[DFT-HSE06] monoclinic ZrO2 (P21/c, no. 14), complex of a Nb-for-Zr substitution and a C-for-O substitution, charge 0, spin 1/2, on the O site with 4 Zr at a mean 2.21 Å, about C1 symmetry, nucleus: Zr with 6 O at 2.04 to 2.29 Å and 1 C at 2.38 Å, 2.38 Å from the atom with the most spin (remark: not checked against measurements; this charge is never the stable one): quadrupole coupling eQVzz/h of ⁹¹Zr = -21.5 MHz, field-gradient asymmetry η = 0.30